Calculated properties

Within r2SCAN shifted to the HSE06 gap, BeN2Sn (I-42d, tetragonal) is found to have a refractive index extrapolated to infinite wavelength of 2.40, an electronic contribution to the dielectric constant of 5.75, a RI at 589 nm of 2.54, a long-wavelength Δn of 0.097, a birefringence Δn at 589 nm of 0.130 and an E_onset (direct absorption, α = 1/μm) of 2.47 eV.

Within r2SCAN+rVV10 shifted to the HSE06 gap, C5H4Br2CuN (P21/c) is found to have a refractive index extrapolated to infinite wavelength of 1.91, an electronic contribution to the dielectric constant of 3.66, a RI at 589 nm of 1.98, a long-wavelength Δn of 0.267, a birefringence Δn at 589 nm of 0.311 and an Abbe coefficient of 15.

Within r2SCAN+rVV10 shifted to the HSE06 gap, Ca2PaSe6Tl3 (C2/m, monoclinic) is found to have a refractive index extrapolated to infinite wavelength of 2.63, an electronic contribution to the dielectric constant of 6.90, a RI at 589 nm of 2.86, a long-wavelength Δn of 0.139, a birefringence Δn at 589 nm of 0.179 and an E_onset (direct absorption, α = 1/μm) of 2.69 eV.

In the lab, RbBe2(BO3)F2 (R32) shows a size of the birefringence of 0.0751 (single crystal, at 546 nm). RbBe2(BO3)F2 (R32) was studied in r2SCAN shifted to the HSE06 gap, where its refractive index extrapolated to infinite wavelength equals 1.47, its electronic contribution to the dielectric constant equals 2.16, its RI at 589 nm equals 1.48, its long-wavelength Δn equals 0.041, its birefringence Δn at 589 nm equals 0.043 and its Abbe coefficient equals 100.